Simulation summary

Formula & Space group & Case & Method & IP [eV] \\
\hline
MgMnF6 & R-3 & (01-12) surface & r2SCAN+U & 9.98 \\